Calculated properties

Task: estimate the PBEsol on HSE06 geometries result for Mg on Hf's site next to Ti on Hf's site in HfO2 in Pca21 (charge -1, spin 1/2, about C1 symmetry, nucleus: Ti with 7 O at 1.78 to 2.52 Å, part of the defect, 3.53 Å from the atom with the most spin) (remark: not checked against measurements; this charge is never the stable one; the electron may be partly the host's own; the sign means little, as η is near 1).
Answer: nuclear quadrupole coupling constant C<sub>Q</sub> of ⁴⁷Ti -37.4 MHz

Q: What does r²SCAN on HSE06 geometries give for the Y-H pair (Y<sub>Ti</sub>–H<sub>i</sub>) in anatase TiO<sub>2</sub> (charge +1, spin 1/2, about Cs symmetry, nucleus: Ti with 6 O at 1.83 to 2.13 Å, 2.13 Å from the atom with the most spin) (remark: a lower, rearranged state exists)?
A: The nuclear quadrupole coupling constant C<sub>Q</sub> of ⁴⁷Ti is 29.0 MHz and the site spin magnetisation (Voronoi-cell integration) is -0.020 electrons.

Task: estimate the DD-PBE0 on HSE06 geometries result for Cr on Ti's site in tetragonal SrTiO3 in I4/mcm (charge 0, spin 1, about C1 symmetry, nucleus: Ti with 6 O at 1.87 to 2.06 Å, 3.86 Å from the atom with the most spin, mean of 2 alike) (remark: not checked against measurements; some of the distortion may be the host's own).
Answer: nuclear quadrupole coupling constant C<sub>Q</sub> of ⁴⁷Ti 3.94 MHz